First-principles data

Compound	Symmetry	Case	Theory	C-Ge bond distance at the defect site [Å]
α-Al2O3	R-3c	C on O's site next to Ge on Al's site, charge -1, C1 symmetry	PBEsol at r2SCAN's lattice	1.770